Q: What does r²SCAN give for Sc₂IrPdAl₄ in Amm2?
A: The ρλ product along the least favorable axis is 17.9 ×10⁻¹⁶ Ω m².

Task: estimate the r²SCAN result for AcPt₂Pb in Pmma.
Answer: ρλ product along the least favorable axis 41.8 ×10⁻¹⁶ Ω m²

Q: What does r²SCAN give for TiPt₈ in I4/mmm?
A: The ρλ product along the least favorable axis is 7.99 ×10⁻¹⁶ Ω m².

Task: estimate the r²SCAN result for YMg₃Pd₁₂ in P4/mmm.
Answer: ρλ product along the least favorable axis 18.1 ×10⁻¹⁶ Ω m²

Q: What does r²SCAN give for YAgSi in P6̄2m?
A: The ρλ product along the least favorable axis is 144 ×10⁻¹⁶ Ω m².

Q: What does r²SCAN give for BaFeN₂ in C2/c?
A: The ρλ product along the least favorable axis is 490 ×10⁻¹⁶ Ω m².

Task: estimate the r²SCAN result for NbCr2Pt8 in Immm.
Answer: ρλ product along the least favorable axis 37.5 ×10⁻¹⁶ Ω m²

Q: What does r²SCAN+rVV10 give for MnTi4Te8 in C2/m?
A: The ρλ product along the least favorable axis is 105 ×10⁻¹⁶ Ω m² and the current spin polarization is -24 %.

Task: estimate the r²SCAN result for MnPd6Zn in P4/mmm.
Answer: ρλ product along the least favorable axis 15.0 ×10⁻¹⁶ Ω m²

Q: What does r²SCAN give for CaPdSn₂ in P2₁/m?
A: The ρλ product along the least favorable axis is 30.4 ×10⁻¹⁶ Ω m².

Q: What does r²SCAN give for CaLaGa in Cmcm?
A: The ρλ product along the least favorable axis is 78.3 ×10⁻¹⁶ Ω m² and the current spin polarization is 40 %.

Task: estimate the r²SCAN result for Pt₂ZrGa in Cmcm.
Answer: ρλ product along the least favorable axis 69.8 ×10⁻¹⁶ Ω m²

Task: estimate the r²SCAN result for Sc5Pd4Al in P4/mmm.
Answer: ρλ product along the least favorable axis 16.0 ×10⁻¹⁶ Ω m²

Q: What does r²SCAN give for CrFe₂ in I4/mmm?
A: The ρλ product along the least favorable axis is 14.1 ×10⁻¹⁶ Ω m² and the current spin polarization is -31 %.

Q: What does r²SCAN give for Sc4Ti2Ge3N3 in C2/c?
A: The ρλ product along the least favorable axis is 45.4 ×10⁻¹⁶ Ω m².

Task: estimate the r²SCAN result for Sr2IrCuGa4 in Amm2.
Answer: ρλ product along the least favorable axis 23.8 ×10⁻¹⁶ Ω m²

Task: estimate the r²SCAN result for BaAu4Sn in C2/m.
Answer: ρλ product along the least favorable axis 27.5 ×10⁻¹⁶ Ω m²

Task: estimate the r²SCAN result for ScCoIr₂B in P4/mmm.
Answer: ρλ product along the least favorable axis 28.5 ×10⁻¹⁶ Ω m² and current spin polarization 12 %

Q: What does r²SCAN give for BaCu₂Si₃ in Cmcm?
A: The ρλ product along the least favorable axis is 28.0 ×10⁻¹⁶ Ω m².

Task: estimate the r²SCAN result for Pt₆CuIn in P4/mmm.
Answer: ρλ product along the least favorable axis 7.32 ×10⁻¹⁶ Ω m²

Q: What does r²SCAN+U give for Ba3YFe2O9 in P-3m1?
A: The ρλ product along the least favorable axis is 44.6 ×10⁻¹⁶ Ω m² and the current spin polarization is 100 %.

Task: estimate the r²SCAN result for Sr₂RhCu₃Ge₄ in P4̄m2.
Answer: ρλ product along the least favorable axis 63.6 ×10⁻¹⁶ Ω m²

Q: What does r²SCAN give for SrPdZn4 in Pmma?
A: The ρλ product along the least favorable axis is 25.2 ×10⁻¹⁶ Ω m².

Q: What does r²SCAN give for Y5Zn2Sb in I4/mcm?
A: The ρλ product along the least favorable axis is 41.1 ×10⁻¹⁶ Ω m².